DFT results

Within PET-MAD-S 1.6 (machine-learned potential), Ga7P6As in R3m, no. 160 is found to have a volume of 20.6 Å³/atom.